DD-RSH-CAM run on cubic In3AlAs4 (P-43m, cubic), Fe-on-In substitution, alloy with an ordered atomic arrangement (remark: spin-orbit coupling matters here, and is left out; less sure for a partly filled d or f shell; this method missed its lab check) finished: (0/-) charge transition level above the VBM = 0.40 eV, (0/-) charge transition level below the CBM = 0.76 eV
r2SCAN+rVV10 run on β-Si3N4(0001) with 6.0 NH2 and 6.0 NH per nm², band of the antisymmetric Si-N stretch of NH bonded to two Si (one mode per cell) at the reacting site after the step N-H* + Si(nPr)Cl3 → N-Si(nPr)Cl2* + HCl, 1.5 nm² cell (remark: not checked against measurements; the product may have lower forms) finished: infrared band strength per cell for out-of-plane polarisation = 110 km/mol
r2SCAN+rVV10 run on H-terminated In0.5Ga0.5P(001)-(2×2), reaction PH3(g) + H* → PH2* + H2(g) (exchange with a surface group; the molecule's H atom bonds to the surface group's H atom, and the rest of the molecule stays on the surface) at a surface P atom, one H atom per surface dimer, 1.28 nm² supercell (remark: not checked against measurements; one random arrangement of the alloy) finished: adsorption energy prior to reaction, negative for binding = -0.37 eV, E(separated products) − E(separated reactants) = 0.54 eV, pre-desorption reaction energy, from separated reactants to adsorbed products = 0.51 eV, product desorption energy = 0.03 eV
scalar-relativistic r2SCAN run on an isolated pair of neutral S and Sr atoms, lowest electronic state found, relative to the separate atoms (remark: not checked against measurements) finished: interaction energy at a separation of 0.5 Å = 1192.0 eV, interaction energy at a separation of 0.6 Å = 675.3 eV, interaction energy at a separation of 0.7 Å = 419.9 eV, interaction energy at a separation of 0.8 Å = 276.1 eV, interaction energy at a separation of 0.9 Å = 184.6 eV, interaction energy at a separation of 1 Å = 122.9 eV
r2SCAN with HSE06 band edges run on rhombohedral lanthanum aluminium oxide, Cl-on-O substitution, chemical potentials referenced to the elemental phases (remark: not converged with the cell's size; not checked against measurements) finished: formation energy with the Fermi level at midgap = 4.35 eV, thermodynamically stable charge state at EF = E_VBM + Eg/2 = 1 e
PBE0-D3(BJ) run on the gas-phase reaction Ga(mmp)3 → Ga(mmp)2 + mmp, mmp: 1-methoxy-2-methyl-2-propoxo finished: shortest Ga-O bond length to the leaving ligand in the reactant = 1.797 Å, largest Ga-O separation between the centre and the leaving ligand in the reactant = 2.960 Å, summed Wiberg-Mayer bond order to the departing ligand = 0.80, inverse compliance constant of the breaking bond = 299 N/m, Bader charge of the leaving ligand in the reactant = -0.68 e, De (frozen fragment geometries) = 410 kJ mol⁻¹
rev-vdW-DF2 run on cyclo[CCHCHCHCHCH] adsorbed on Ir(211) finished: Bader charge on the adsorbate (net) = -0.28 e, work function change upon adsorption at one adsorbate per 1.09 nm² = -0.95 eV, wavenumber of the stiffest harmonic adsorbate mode = 3092 cm^-1
r2SCAN+rVV10 run on TiO2 (anatase, 16 f.u.) with 2 of the Ti sites occupied by Sc and 1 of the O sites vacant, lowest-energy config. found, stress = 0, SG Pm, ideal anatase axes a ≤ b (remark: this method missed its lab check) finished: a-axis soft-mode frequency = 251 cm^-1, wavenumber of the soft transverse optical phonon polarised along b = 85 cm^-1, frequency of the c-polarised soft phonon = 319 cm^-1, soft-mode fraction of the ionic dielectric tensor component ε_ion,aa = 0.12, proportion of the ionic dielectric response along b arising from the soft phonon = 0.14, fractional soft-mode contribution to ε_ion along c = 0.18
r2SCAN+rVV10//rev-vdW-DF2 run on CH2NH2* → CHNH2* + H* on Rh(111) (remark: not checked against measurements; the slab's lower magnetic state isn't used) finished: reaction energy for separately adsorbed reactants and products = -0.18 eV
r2SCAN+rVV10 run on wurtzite AlN with Y on 33.3% of the cation sites, (0001) film at +3% biaxial strain, one quasi-random Al32Y16N48 cell, single domain finished: electronic (clamped-ion) part of the piezoelectric coefficient e33 = -0.34 C/m2, e33 (internal-strain contribution) = 2.85 C/m2, clamped-ion C33 = 331 GPa
scalar-relativistic PBE0 run on free pair of neutral niobium and rhenium atoms, lowest-lying state found, central collision (b = 0), energy in the centre-of-mass frame (remark: not checked against measurements; lacks spin-orbit coupling, which matters here) finished: distance of closest approach at 1 eV = 1.651 Å, distance of closest approach at 3 eV = 1.606 Å, distance of closest approach at 10 eV = 1.505 Å, distance of closest approach at 30 eV = 1.358 Å, distance of closest approach at 100 eV = 1.148 Å
DFT (PBEsol) run on polar orthorhombic (Pca21) HfO2 with Al on 6.25% of the cation sites and F on 3.12% of the anion sites, stress-free, one quasi-random Hf30Al2O62F2 cell, uniform polarization reversal through the tetragonal structure (remark: the same calculation in r2SCAN+rVV10 missed its lab check; the tetragonal structure is distorted; real films switch at far lower fields) finished: Ec,int from the path's maximum slope, forward direction = 15.4 MV/cm, theoretical intrinsic coercivity from the steepest slope of the polarization-reversal path, backward = 16.4 MV/cm